First-principles data

Compound & Space group & System & Functional & Remark & Result \\
\hline
SiC & F-43m & substitutional In on the Si site at the (111) intrinsic stacking fault, charge q = -1, vs. the same site in the bulk on the polar fault's lower-energy side & PBEsol on rescaled r2SCAN geometries (VASP) & not checked against measurements; uncertain by about 0.01 eV from the potential step across the fault & site energy at 0.3 Å from the fault center toward the cation face (hexagonal stacking) 0.057 eV; relative energy of the site in a hexagonally stacked layer 2.2 Å from the fault centre towards the anion-terminated face -0.038 eV \\
Ge & Fd-3m & substitutional Al on the Ge site at the (111) intrinsic stacking fault, charge state -1, relative to its bulk site & PBEsol on rescaled r2SCAN geometries (VASP) & not checked against measurements & segregation energy in a hexagonally stacked layer 0.4 Å from the fault centre 0.004 eV; segregation energy in a hexagonally stacked layer 2.9 Å from the fault centre -0.002 eV \\
aluminum antimonide AlSb & F-43m & substitutional P on the Sb site at the (111) intrinsic stacking fault, charge state 0, relative to its bulk site & HSE06 on r2SCAN geometries (VASP) & not checked against measurements & relative energy of the site in a hexagonally stacked layer 0.5 Å from the fault centre towards the anion-terminated face 0.017 eV; site energy at 3.1 Å from the fault center toward the cation face (hexagonal stacking) 0.014 eV; segregation energy E_seg (negative if favorable) in locally cubic stacking, 4.0 Å from the fault center on the anion-face side 0.005 eV \\
gallium phosphide GaP & F-43m & nitrogen on a phosphorus site at an antiphase domain boundary lying on (110), after in-plane sliding from the ideal configuration, defect charge 0, with respect to the same defect in the bulk & HSE06 on r2SCAN geometries (VASP) & not checked against measurements; the reference site may not be converged & relative energy of the site adjacent to 1 P and 3 Ga atoms at a distance of 1.0 Å from the middle of the fault 0.253 eV; site energy at 2.9 Å from the fault center with 4 Ga neighbors -0.217 eV \\
gallium arsenide GaAs & F-43m & substitutional Ge on the As site at the (111) intrinsic stacking fault, charge q = -1, vs. the same site in the bulk on the polar fault's lower-energy side & PBEsol on rescaled r2SCAN geometries (VASP) & not checked against measurements; uncertain by about 0.005 eV from the potential step across the fault & relative energy of the site in a hexagonally stacked layer 0.4 Å from the fault centre towards the anion-terminated face 0.022 eV; site energy at 2.9 Å from the fault center toward the cation face (hexagonal stacking) 0.013 eV; segregation energy E_seg (negative if favorable) in locally cubic stacking, 3.7 Å from the fault center on the anion-face side 0.010 eV \\
Si & Fd-3m & substitutional Zr on the Si site at the (111) intrinsic stacking fault, charge state 0, relative to its bulk site & PBEsol on rescaled r2SCAN geometries (VASP) & not checked against measurements; a lower structure may be missing & segregation energy in a hexagonally stacked layer 0.4 Å from the fault centre -0.554 eV; segregation energy in a hexagonally stacked layer 2.8 Å from the fault centre 0.286 eV; site energy at 3.6 Å from the fault center (cubic stacking) -0.555 eV \\
Al & Fm-3m & Ca solute atom at an Al lattice site, coherent TB on (111),, relative to the bulk site & RPBE on rescaled r2SCAN geometries (VASP) & not checked against measurements; the reference site may not be converged & segregation energy in a hexagonally stacked layer 0.0 Å from the fault centre -0.051 eV; site energy at 2.3 Å from the fault center (cubic stacking) -0.116 eV \\
indium phosphide InP & F-43m & Mg solute atom at an In lattice site, coherent TB on (111),, rotation twin, q = -1, ΔE = E(defect at twin) − E(defect in bulk on the polar fault's lower-energy side) & PBEsol on rescaled r2SCAN geometries (VASP) & not checked against measurements; uncertain by about 0.005 eV from the potential step across the fault & relative energy of the site in a hexagonally stacked layer 1.3 Å from the fault centre towards the anion-terminated face 0.000 eV; relative energy of the site with local cubic stacking 2.1 Å from the fault midplane on the cation-face side 0.012 eV; segregation energy E_seg (negative if favorable) in locally cubic stacking, 4.7 Å from the fault center on the anion-face side -0.002 eV \\